Simulation summary

quartz (SiO₂) (P3₂21, no. 154), gold interstitial (Auᵢ), charge 0, spin 1/2, about C1 symmetry, nucleus: O with 2 Si at 1.62 to 1.70 Å, 2.58 Å from the atom with the most spin by PBEsol on HSE06 geometries (remark: this charge is never the stable one) → isotropic ¹⁷O HFCC -54.1 MHz, anisotropic ¹⁷O hyperfine coupling constant b (A∥ = a + 2b) -23.8 MHz, ¹⁷O quadrupole coupling constant -4.42 MHz, site spin magnetisation (Voronoi-cell integration) 0.149 electrons
wurtzite ZnO, phosphorus atom occupying an oxygen lattice site (P_O), charge 0, spin 1/2, about C1 symmetry, nucleus: O with 4 Zn at 1.97 to 1.99 Å, 3.29 Å from the atom with the most spin by PBEsol on HSE06 geometries → isotropic ¹⁷O HFCC -11.3 MHz, anisotropic ¹⁷O hyperfine coupling constant b (A∥ = a + 2b) -6.83 MHz, ¹⁷O quadrupole coupling constant -0.56 MHz, site spin magnetisation (Voronoi-cell integration) 0.043 electrons
monoclinic HfO₂, silicon–vacancy defect pair (Si_Hf–V_Hf), charge -3, spin 1/2, about C1 symmetry, nucleus: O with 4 Hf at 2.13 to 2.24 Å, 2.75 Å from the atom with the most spin by PBEsol on HSE06 geometries → isotropic ¹⁷O HFCC -1.93 MHz, anisotropic ¹⁷O hyperfine coupling constant b (A∥ = a + 2b) -3.65 MHz, ¹⁷O quadrupole coupling constant -0.56 MHz, site spin magnetisation (Voronoi-cell integration) 0.021 electrons
θ-Al₂O₃ (C2/m, no. 12), nitrogen atom occupying an oxygen lattice site (N_O), charge +2, spin 1/2, on the O site with 3 Al at a mean 1.83 Å, about C1 symmetry, nucleus: O with 4 Al at 1.81 to 2.10 Å, 3.01 Å from the atom with the most spin by PBEsol on HSE06 geometries → isotropic ¹⁷O HFCC -3.24 MHz, anisotropic ¹⁷O hyperfine coupling constant b (A∥ = a + 2b) -2.48 MHz, ¹⁷O quadrupole coupling constant -1.06 MHz, site spin magnetisation (Voronoi-cell integration) 0.015 electrons
InGaZnO4 (P2/m), vacancy of O next to a vacancy of Zn, Ga and Zn ordered in rows, charge +1, spin 1/2, on the O site with 2 Ga and 2 Zn at a mean 1.99 Å, about C1 symmetry, nucleus: O with 2 Ga at 1.84 Å and 1 Zn at 2.20 Å, 3.01 Å from the atom with the most spin by PBEsol on HSE06 geometries → isotropic ¹⁷O HFCC -6.06 MHz, anisotropic ¹⁷O hyperfine coupling constant b (A∥ = a + 2b) -18.9 MHz, ¹⁷O quadrupole coupling constant -3.83 MHz, site spin magnetisation (Voronoi-cell integration) 0.120 electrons
HfZrO₄ (Pc, no. 7), titanium atom occupying a hafnium lattice site (Ti_Hf), polar orthorhombic phase, Hf and Zr in alternate (001) planes, charge +1, spin 1/2, about C1 symmetry, nucleus: O with 2 Hf at 2.02 to 2.20 Å and 1 Zr at 2.15 Å, 5.08 Å from the atom with the most spin by DD-PBE0 on HSE06 geometries (remark: a lower, rearranged state exists) → isotropic ¹⁷O HFCC -2.46 MHz, anisotropic ¹⁷O hyperfine coupling constant b (A∥ = a + 2b) -2.94 MHz, ¹⁷O quadrupole coupling constant 1.70 MHz, site spin magnetisation (Voronoi-cell integration) 0.016 electrons
rutile TiO₂, missing titanium atom (V_Ti), charge 0, spin 1, about C1 symmetry, nucleus: O with 1 O at 1.21 Å, part of the defect and with the most spin by PBEsol on HSE06 geometries (remark: the state is in doubt) → isotropic ¹⁷O HFCC -18.2 MHz, anisotropic ¹⁷O hyperfine coupling constant b (A∥ = a + 2b) 45.0 MHz, ¹⁷O quadrupole coupling constant -8.69 MHz, site spin magnetisation (Voronoi-cell integration) 0.982 electrons
m-ZrO₂, interstitial oxygen (Oᵢ), charge -1, spin 1/2, about C1 symmetry, nucleus: O with 3 Zr at 2.05 to 2.16 Å, 2.52 Å from the atom with the most spin by HSE06 (remark: this charge is never the stable one) → isotropic ¹⁷O HFCC -8.45 MHz, anisotropic ¹⁷O hyperfine coupling constant b (A∥ = a + 2b) -5.85 MHz, site spin magnetisation (Voronoi-cell integration) 0.032 electrons, l = 0 projected spin population in the atom's PAW sphere 0.001 electrons, l = 1 component of the spin population in the atom's PAW sphere 0.028 electrons